Calculated properties

crystal & case & theory & remark & result \\
\hline
surface reaction MoOBr$_4$(a) → MoOBr$_3$(a) + Br(a) on the Si termination of hexagonal MoSi$_2$(10$\bar{1}$1) & - & harmonic transition-state theory on optB88-vdW//rev-vdW-DF2 & the same calculation in rev-vdW-DF2 missed its lab check on barriers; the surface itself rearranges & log10 of the forward rate coefficient in s⁻¹ at 200 °C 11.9; log10 of the forward rate coefficient in s⁻¹ at 300 °C 12.0; log10 of the forward rate coefficient in s⁻¹ at 400 °C 12.1; log10 of the reverse rate coefficient in s⁻¹ per surface site at 300 °C, for unit coverages of the reacting species 2.2; log10 of the reactive sticking probability at 300 °C 0.0 \\
reaction Ir(acac)3* + H* → Ir(acac)2* + Hacac* on Al/Ir-terminated IrAl(110) & Hacac: acetylacetone (enol), acac: acetylacetonate & harmonic transition-state theory on optB88-vdW//rev-vdW-DF2 & the same calculation in rev-vdW-DF2 missed its lab check on barriers; the path may rise further; only an estimate, as no saddle converged & log10 of the forward reaction rate per site in s⁻¹ at unit coverages and 200 °C 0.3; log10 of the forward reaction rate per site in s⁻¹ at unit coverages and 300 °C 2.3; log10 of the forward reaction rate per site in s⁻¹ at unit coverages and 400 °C 3.7; log10 of the reverse rate coefficient in s⁻¹ per surface site at 300 °C, for unit coverages of the reacting species -8.9 \\
O$_2$* → 2 O* on Cp-precovered Ru(0001) (1.9 Cp/nm²) & 1.59 nm² surface supercell & harmonic transition-state theory on rev-vdW-DF2 & this method missed its lab check on clean surfaces' barriers; an adsorbed state may be short-lived; the saddle is mainly another motion than the bond's breaking & log10 of the forward rate coefficient in s⁻¹ at 200 °C 10.5; log10 of the forward rate coefficient in s⁻¹ at 300 °C 10.8; log10 of the forward rate coefficient in s⁻¹ at 400 °C 11.1 \\
conversion of surface-bound MoO$_2$F$_2$ and AlH$_2$ into surface-bound AlH$_2$F and MoO$_2$F on Mo(110) & - & harmonic transition-state theory on rev-vdW-DF2 & this method missed its lab check on barriers; a lower path, on which other bonds change too, may exist & log10 of the forward reaction rate per site in s⁻¹ at unit coverages and 200 °C 6.9; log10 of the forward reaction rate per site in s⁻¹ at unit coverages and 300 °C 7.9; log10 of the forward reaction rate per site in s⁻¹ at unit coverages and 400 °C 8.5; log10 of the reverse rate coefficient in s⁻¹ per surface site at 300 °C, for unit coverages of the reacting species -1.8 \\
reaction Ta(N(CH3)2)4N* + H* → Ta(N(CH3)2)3N* + HN(CH3)2* on N-terminated ε-TaN(10-11) & - & harmonic transition-state theory on rev-vdW-DF2 & this method missed its lab check on barriers & log10 of the forward reaction rate per site in s⁻¹ at unit coverages and 200 °C -10.4; log10 of the forward reaction rate per site in s⁻¹ at unit coverages and 300 °C -6.3; log10 of the forward reaction rate per site in s⁻¹ at unit coverages and 400 °C -3.3; log10 of the reverse rate coefficient in s⁻¹ per surface site at 300 °C, for unit coverages of the reacting species -16.1 \\
the reaction Ti(CH3)2Cp2* + H* → Ti(CH3)2(Cp)* + CpH* on Si-terminated C54-TiSi2(111) & - & harmonic transition-state theory on rev-vdW-DF2 & this method missed its lab check on barriers; only an estimate, as no saddle converged & log10 of the forward reaction rate per site in s⁻¹ at unit coverages and 200 °C -7.4; log10 of the forward reaction rate per site in s⁻¹ at unit coverages and 300 °C -3.8; log10 of the forward reaction rate per site in s⁻¹ at unit coverages and 400 °C -1.2; log10 of the reverse rate coefficient in s⁻¹ per surface site at 300 °C, for unit coverages of the reacting species -1.7 \\
Si$_2$H$_6$(a) → SiH$_3$SiH$_2$(a) + H(a) on the Rh(111) surface with a preadsorbed chlorine density of 6.0 atoms/nm² & 1.01 nm² surface supercell & harmonic transition-state theory on r2SCAN+rVV10//rev-vdW-DF2 & the same calculation in rev-vdW-DF2 missed its lab check on clean surfaces' barriers; it may split as it lands; the saddle has no imaginary mode on a rigid slab; the saddle is mainly another motion than the bond's breaking; the slab's lower magnetic state isn't used & log10 of the forward rate coefficient in s⁻¹ at 200 °C 11.7; log10 of the forward rate coefficient in s⁻¹ at 300 °C 11.7; log10 of the forward rate coefficient in s⁻¹ at 400 °C 11.7 \\
SiClCH₂CHCH₂(ads) → SiCH₂CHCH₂(ads) + Cl(ads) on Si-terminated NiSi₂(111) & - & harmonic transition-state theory on rev-vdW-DF2 & this method missed its lab check on barriers & log10 of the forward rate coefficient in s⁻¹ at 200 °C 6.6; log10 of the forward rate coefficient in s⁻¹ at 300 °C 7.6; log10 of the forward rate coefficient in s⁻¹ at 400 °C 8.4; log10 of the reverse rate coefficient in s⁻¹ per surface site at 300 °C, for unit coverages of the reacting species 7.1 \\
reaction Ni(tmeda)Cl2* + BH2* → Ni(tmeda)Cl* + BH2Cl* on Ni(111) & tmeda: tetramethylethylenediamine & harmonic transition-state theory on optB88-vdW//rev-vdW-DF2 & the same calculation in rev-vdW-DF2 missed its lab check on barriers; the path may rise further; the barrier may be far too high, as the path may not begin at the reactant's lowest pose; only an estimate, as no saddle converged & log10 of the forward reaction rate per site in s⁻¹ at unit coverages and 200 °C 8.9; log10 of the forward reaction rate per site in s⁻¹ at unit coverages and 300 °C 9.5; log10 of the forward reaction rate per site in s⁻¹ at unit coverages and 400 °C 9.9; log10 of the reverse rate coefficient in s⁻¹ per surface site at 300 °C, for unit coverages of the reacting species 3.9 \\
reaction NbH3Cp2* → NbH3(cyclo[CCHCHCHCH])(Cp)* + H* on Si-terminated NbSi2(10-12) & - & harmonic transition-state theory on optB88-vdW//rev-vdW-DF2 & the same calculation in rev-vdW-DF2 missed its lab check on barriers; the barrier may be far too high, as the path may not begin at the reactant's lowest pose & log10 of the forward rate coefficient in s⁻¹ at 200 °C 9.4; log10 of the forward rate coefficient in s⁻¹ at 300 °C 10.0; log10 of the forward rate coefficient in s⁻¹ at 400 °C 10.4; log10 of the reverse rate coefficient in s⁻¹ per surface site at 300 °C, for unit coverages of the reacting species 3.4; log10 of the reactive sticking probability at 300 °C 0.0 \\
dissociation step *CHCCHCHCHC → *CCHCHCHC + *CH on the (111) facet of Cu & - & harmonic transition-state theory on RPBE//rev-vdW-DF2 & - & log10 of the forward rate coefficient in s⁻¹ at 200 °C -6.2; log10 of the forward rate coefficient in s⁻¹ at 300 °C -2.8; log10 of the forward rate coefficient in s⁻¹ at 400 °C -0.5; log10 of the reverse rate coefficient in s⁻¹ per surface site at 300 °C, for unit coverages of the reacting species 7.9 \\
the reaction cyclo[CCHCH(O)CHCHCH]* → cyclo[CCCH(O)CHCHCH]* + H* on Ir(211) & - & harmonic transition-state theory on optB88-vdW//rev-vdW-DF2 & the same calculation in rev-vdW-DF2 missed its lab check on barriers & log10 of the forward rate coefficient in s⁻¹ at 200 °C 8.0; log10 of the forward rate coefficient in s⁻¹ at 300 °C 9.0; log10 of the forward rate coefficient in s⁻¹ at 400 °C 9.6; log10 of the reverse rate coefficient in s⁻¹ per surface site at 300 °C, for unit coverages of the reacting species 5.4 \\
the reaction CoCl2* → CoCl* + Cl* on Co/Si-terminated CoSi2(110) & - & harmonic transition-state theory on rev-vdW-DF2 & this method missed its lab check on barriers; it probably has a faster way to split & log10 of the forward rate coefficient in s⁻¹ at 200 °C 11.1; log10 of the forward rate coefficient in s⁻¹ at 300 °C 11.6; log10 of the forward rate coefficient in s⁻¹ at 400 °C 11.9; log10 of the reverse rate coefficient in s⁻¹ per surface site at 300 °C, for unit coverages of the reacting species 3.5; log10 of the reactive sticking probability at 300 °C 0.0 \\
elementary step CH₃CCN(CH₃)CH₃* → N(CH₃)₂* + CH₃CC* on NiAl(110) with mixed Al/Ni termination & - & harmonic transition-state theory on rev-vdW-DF2 & this method missed its lab check on barriers & log10 of the forward rate coefficient in s⁻¹ at 200 °C 8.3; log10 of the forward rate coefficient in s⁻¹ at 300 °C 9.3; log10 of the forward rate coefficient in s⁻¹ at 400 °C 10.0; log10 of the reverse rate coefficient in s⁻¹ per surface site at 300 °C, for unit coverages of the reacting species 8.4; log10 of the reactive sticking probability at 300 °C 0.0 \\
Al–Cl bond scission of AlCl* to Al* + Cl* over W(110) & - & harmonic transition-state theory on RPBE//rev-vdW-DF2 & DFT didn't follow the whole path & log10 of the forward rate coefficient in s⁻¹ at 200 °C 3.4; log10 of the forward rate coefficient in s⁻¹ at 300 °C 4.9; log10 of the forward rate coefficient in s⁻¹ at 400 °C 6.0; log10 of the reverse rate coefficient in s⁻¹ per surface site at 300 °C, for unit coverages of the reacting species 8.0; log10 of the reactive sticking probability at 300 °C 0.0 \\
splitting of surface-bound CH$_2$NH$_2$ into surface-bound CH$_2$NH and one hydrogen adatom on the (001) face of beta-Mo$_2$N terminated by molybdenum and nitrogen & - & harmonic transition-state theory on r2SCAN+rVV10//rev-vdW-DF2 & the same calculation in rev-vdW-DF2 missed its lab check on barriers; the program warned about an electronic state & log10 of the forward rate coefficient in s⁻¹ at 200 °C 3.0; log10 of the forward rate coefficient in s⁻¹ at 300 °C 4.7; log10 of the forward rate coefficient in s⁻¹ at 400 °C 5.9 \\
SiH$_3$* dissociation to SiH$_2$* + H* on Si-terminated RhSi(011), a MnP-type structure indexed with b < a < c & - & harmonic transition-state theory on RPBE//rev-vdW-DF2 & - & log10 of the forward rate coefficient in s⁻¹ at 200 °C 11.0; log10 of the forward rate coefficient in s⁻¹ at 300 °C 11.4; log10 of the forward rate coefficient in s⁻¹ at 400 °C 11.6; log10 of the reverse rate coefficient in s⁻¹ per surface site at 300 °C, for unit coverages of the reacting species 10.3 \\